Calculated properties

Compound & Symmetry & Method & ΔH$_{f}$ [eV atom⁻¹] \\
\hline
In$_{2}$NP & P3m1, #156 & PET-OMat-S (machine-learned potential) & 0.07 \\
ordered GeSe$_{0.2}$Te$_{0.8}$ & I4/mmm, #139 & PET-OMAD-S (machine-learned potential) & -0.11 \\
SbGaAlP$_{3}$ & P3m1, #156 & PET-OMat-S (machine-learned potential) & -0.16 \\
In4GaAlN6 & No. 156 & r²SCAN & -0.36 \\